DFT results

When TiCu2Zn in F-43m, No. 216 is calculated with GGA-PBEsol, the lowest optical phonon frequency at Γ (imaginary shown as negative) is 168.8 cm^-1. We ran GGA-PBEsol on Ta2RuCu in Cmmm, No. 65 and found that its lowest optical phonon frequency at Γ (imaginary shown as negative) is 89.26 cm^-1. When Rb4Li2BiSb in Amm2, No. 38 (uniaxial ε_[001] = +3%, ε⊥ = 0) is calculated with r²SCAN, the lowest optical phonon frequency at Γ (imaginary shown as negative) is 41.42 cm^-1. When Ba4Nb2O9 in P6_3/m, No. 176 is calculated with r²SCAN, the lowest optical phonon frequency at Γ (imaginary shown as negative) is 40.57 cm^-1, the average electronic part of the relative permittivity is 3.756, the long-wavelength index of refraction (isotropic average) is 1.938 and the birefringence (ne − no) is -0.112. We ran r²SCAN on LuTaS4 in C2/c (+1.5% uniaxial strain along [001], other dimensions held) and found that its lowest optical phonon frequency at Γ (imaginary shown as negative) is 68.28 cm^-1. We ran r²SCAN on epsilon-triiron nitride (remark: doubtful) and found that its lowest optical phonon frequency at Γ (imaginary shown as negative) is 82.05 cm^-1. We ran r²SCAN on Mg4ZnTe5 in R3m, No. 160 and found that its lowest optical phonon frequency at Γ (imaginary shown as negative) is 25.90 cm^-1, its average electronic part of the relative permittivity is 5.488, its long-wavelength index of refraction (isotropic average) is 2.343 and its birefringence (ne − no) is -0.041. We ran SevenNet-0 (machine-learned potential) on Nb2CuC in R-3m (on the lattice of Nb2AuC) and found that its lowest optical phonon frequency at Γ (imaginary shown as negative) is 85.37 cm^-1.